[MACE-MPA-0 (machine-learned potential)] NiRu7 [P-6m2]: B0 = 323 GPa
[r2SCAN] Lu₂PdCu [Pmc2₁]: B0 = 91 GPa